{"compound": "LiFe2OF5", "space_group": "Pc", "method": "r2SCAN+U shifted to the HSE06 gap", "RI (long-wavelength limit)": 1.70, "ε∞": 2.87, "refractive index n (λ = 589 nm)": 1.74, "long-wavelength Δn": 0.125, "Δn at 589 nm": 0.150, "Abbe number (νd)": 22}
{"compound": "manganese phosphide Mn2P3", "space_group": "C2/m, #12", "method": "r2SCAN", "elastic tensor component C11 [GPa]": 232, "elastic tensor component C12 [GPa]": 34.7, "elastic tensor component C13 [GPa]": -14.3, "elastic tensor component C22 [GPa]": 157, "elastic tensor component C23 [GPa]": 9.9, "elastic tensor component C33 [GPa]": 235}
{"compound": "intermetallic Ca5Ag2In", "space_group": "I4/mcm, #140", "method": "r2SCAN", "enthalpy of formation [eV/atom]": -0.36}
{"compound": "intermetallic La4Rh2Ag", "space_group": "Cc, #9", "method": "r2SCAN", "Ag 4d orbital occupancy per atom": 9.7, "occupied Ag 4d band center relative to the Fermi level [eV]": -5.28}
{"compound": "PtTeSe", "space_group": "P3m1, #156", "method": "r2SCAN+rVV10", "ωp [eV]": 3.16, "RMS Fermi velocity [×10⁵ m/s]": 5.31, "electrical resistivity times electron MFP [×10⁻¹⁶ Ω m²]": 27.8, "lowest free-carrier plasma energy [eV]": 3.12, "maximum plasma energy ħω_p [eV]": 3.19, "best-axis ρλ [×10⁻¹⁶ Ω m²]": 27.0}
{"compound": "intermetallic Pd3Cd2In", "space_group": "Cmmm, #65", "method": "r2SCAN", "nearest-neighbour Pd–In distance [Å]": 2.76, "nearest-neighbour Pd–Cd distance [Å]": 2.81}
{"compound": "Fr2AmO3", "space_group": "Cmc21", "method": "r2SCAN shifted to the HSE06 gap", "RI (long-wavelength limit)": 1.99, "ε∞": 3.96, "refractive index n (λ = 589 nm)": 2.13, "long-wavelength Δn": 0.263, "Δn at 589 nm": 0.493, "direct absorption onset at α = 1 μm⁻¹ [eV]": 2.05}
{"compound": "intermetallic ScCoIrSn", "space_group": "F-43m, #216", "method": "r2SCAN", "density of states at the Fermi level with spin-orbit coupling [per eV per atom]": 0.27}
{"compound": "intermetallic Zn5Ga3", "space_group": "P4/mmm, #123", "method": "r2SCAN", "distance between nearest zinc atoms [Å]": 2.70, "distance between nearest gallium atoms [Å]": 2.79}
{"compound": "intermetallic YCu2Al", "space_group": "R-3m, #166", "method": "r2SCAN", "mean atoms-in-molecules (AIM) charge on Y [e]": 1.65, "mean atoms-in-molecules (AIM) charge on Cu [e]": -1.34, "mean atoms-in-molecules (AIM) charge on Al [e]": 1.04}
{"compound": "terbium cobalt carbide TbCoC2", "space_group": "Amm2, #38", "method": "r2SCAN", "ε2^inter(3 eV)": 11, "ε2^inter(5 eV)": 6.4}
{"compound": "TlCuZrTe2S", "space_group": "Cmcm, #63", "method": "r2SCAN+rVV10", "⟨V_Bader⟩(Tl) [Å3]": 28.0, "⟨V_Bader⟩(Cu) [Å3]": 13.7, "⟨V_Bader⟩(Zr) [Å3]": 14.2, "⟨V_Bader⟩(Te) [Å3]": 35.5, "⟨V_Bader⟩(S) [Å3]": 23.9}
{"compound": "intermetallic Pd4Pt4Al", "space_group": "I4/mmm, #139", "method": "r2SCAN", "optical reflectivity R at 450 nm [%]": 62, "optical reflectivity R at 550 nm [%]": 68, "optical reflectivity R at 633 nm [%]": 69, "optical reflectivity R at 650 nm [%]": 69}
{"compound": "Zr3PdS", "space_group": "Cmcm", "method": "r2SCAN", "enthalpy of formation [eV/atom]": -1.03}
{"compound": "intermetallic Hf2MnAu", "space_group": "P4/mmm, #123", "method": "r2SCAN", "orbital-resolved DOS at EF for Hf 5d (eV⁻¹ per Hf atom)": 0.58, "orbital-resolved DOS at EF for Mn 3d (eV⁻¹ per Mn atom)": 0.52, "orbital-resolved DOS at EF for Au 5d (eV⁻¹ per Au atom)": 0.098}
{"compound": "La6Ga2N", "space_group": "C2/m", "method": "r2SCAN", "spectral extent of optical hyperbolicity [eV]": 0.00, "mean ε2 over 800–2500 nm (interband only, no Drude term)": 39}